Hf5TiMo2N4 in C2 was studied in optB88-vdW (remark: doubtful: it includes the strain energy of another functional's geometry), where its E<sub>mix</sub> (ref. Ti<sub>3</sub>MoN<sub>2</sub> and Hf<sub>3</sub>MoN<sub>2</sub>, both Imm2) equals 9.104 meV atom⁻¹.

A neutral nickel-on-silicon antisite defect (site 2 of 2) in NiSi<sub>3</sub>P<sub>4</sub> in I-42m (32-atom cell) was studied in LDA (remark: doubtful), where its total spin magnetic moment of the cell equals 0.467 μB and its largest on-site spin moment equals 0.075 μB.

A neutral phosphorus-on-boron antisite defect (3-fold site) in B<sub>2</sub>NP in P3m1 (36-atom cell, from the pure elements) was studied in LDA (remark: doubtful: it includes the strain energy of another functional's geometry), where its defect formation energy equals 2.09 eV.

Within PBE, Al<sub>3</sub>CuPt in P3m1 is found to have a lowest optical-branch frequency at the BZ center (negative for an imaginary mode) of 107.0 cm^-1.

Within r2SCAN, a neutral missing niobium atom (site 3 of 3) in Nb<sub>2</sub>TaC<sub>3</sub> in P2/m (24-atom cell) is found to have an average outward displacement of the defect's nearest neighbors of 0.047 Å and a largest host-atom relaxation distance of 0.088 Å.

Within MACE-MPA-0 (machine-learned potential), ordered Sn<sub>0.25</sub>Ge<sub>0.5625</sub>Si<sub>0.1875</sub> in P3m1 is found to have a single-crystal elastic constant C44 of 25.42 GPa, a polycrystalline Poisson's ratio ν (Hill average) of 0.302 and an empirical-model Hv of 4.393 GPa.

Within PBE+D3(BJ), InTe in R3m is found to have an E<sub>f</sub> of -0.27 eV/atom. As measured, InTe (I4/mcm) has a formation enthalpy of -17.2 kcal/mol (298 K).

A neutral missing titanium atom in TiZrHfN<sub>3</sub> in P3m1 (24-atom cell) was studied in PBE, where its DOS within ~0.4 eV of E<sub>F</sub> equals 0.294 states/eV per atom.

Within r²SCAN+D3(BJ), tin substituting for bismuth (site 1 of 3) in Bi<sub>3</sub>SbSe<sub>3</sub>Te<sub>3</sub> in P1 (1 in 9) is found to have a length of lattice vector a of 4.226 Å, a length of lattice vector b of 7.339 Å, a cell parameter along the c axis of 10.37 Å, a mean dopant–neighbour distance over the 6 closest atoms of 3.015 Å and a change in average atomic volume of -1.075 %.

A (001) film of MgO (about 8 Å thick, with Zn for the outermost Mg) was studied in PBE, where its VBM depth below vacuum equals 4.93 eV.

The (11-20) surface of NaSnN in P63mc (5.0 Å film) was studied in HSE06, where its conduction band minimum below the vacuum level equals 3.09 eV.

Within PBE, the (100) surface plane of Bi<sub>2</sub>MnCa in P4/nmm (9.1 Å film) (remark: not the ground state) is found to have a surface formation energy of 0.47 J/m^2.